Task: estimate the r²SCAN+U result for orthorhombic Mo3Cr2O12.
Answer: modulus of rigidity 34 GPa and Young's modulus E 81 GPa

Task: estimate the r²SCAN+rVV10 result for RaBaAs (space group R3m).
Answer: ρ_calc 4.44 g/cm^3, decomposition energy (negative if stable) 84 meV/atom, energy of cohesion 3.32 eV per atom and Fermi-level density of states 0.50 per eV per atom